| compound | space group | system | method | remark | surface energy [J/m²] |
|---|---|---|---|---|---|
| L12 AuAg$_{3}$ | Pm$\bar{3}$m, #221 | (111)-oriented surface, 4.7 Å film | GGA-PBEsol | - | 0.99 |
| ZrNbCN | P4/mmm, #123 | (110)-oriented surface, 9.0 Å film | PET-OMat-S (machine-learned potential) | - | 1.14 |
| cristobalite-type germanium dioxide | P4$_{1}$2$_{1}$2, #92 | (100)-oriented surface, 5.0 Å film | GGA-PBEsol | - | 0.46 |
| W2AlN | P63/mmc | (10-10) surface, 12.3 Å film | GGA-PBEsol | doubtful: it includes the strain energy of another functional's geometry | 2.63 |